We ran PET-OMat-S (machine-learned potential) on Co4Ge3Mn8Si [No. 215] and found that its mean atomic volume is 11.6 Å^3/atom.